We ran PBEsol on In<sub>2</sub>AlP<sub>3</sub> (Cm) and found that its calculated band gap is 1.31 eV.
We ran HSE06 on iron trigallide (P4<sub>2</sub>/mnm) (sheared by +6.75% between the [100] and [001] axes) and found that its calculated band gap is 0.93 eV.
We ran rev-vdW-DF2 on HfH<sub>2</sub>Se<sub>2</sub> (C2/m) and found that its calculated band gap is 0.47 eV.
We ran r2SCAN+D3(BJ) on Li<sub>2</sub>HAsS<sub>4</sub> (P1) (lattice fixed to that of Li<sub>2</sub>HPS<sub>4</sub>) and found that its calculated band gap is 2.33 eV.
We ran HSE06 on NaSmSe<sub>2</sub> (R-3m) and found that its calculated band gap is 0.00 eV.
We ran r2SCAN on MgHCl (P6<sub>3</sub>/mmc) (+2.25% equibiaxial strain in (11-20)) and found that its calculated band gap is 3.57 eV.
We ran rMS-RPBEl on Cr<sub>2</sub>FeGaN (P4/mmm) and found that its calculated band gap is 0.00 eV.
When PtPd2Au (P4/mmm) (+3% biaxial strain in the (001) plane) is calculated with HSE12s+SOC, the calculated band gap is 0.00 eV.
When MgHgSn2As4 (I-4) is calculated with WC, the calculated band gap is 0.00 eV.
We ran vdW-DF-C09 on cubic ScPb<sub>2</sub>TaO<sub>6</sub> and found that its calculated band gap is 2.53 eV.
We ran rev-vdW-DF2 on C<sub>5</sub>H<sub>8</sub>O<sub>3</sub>S<sub>2</sub> (P2<sub>1</sub>/c) and found that its calculated band gap is 2.98 eV.
When HfRh (P4/mmm) is calculated with HSE06, the calculated band gap is 0.00 eV. In experiments on HfRh (phase not stated), the band gap is 0 eV (a metal, no gap).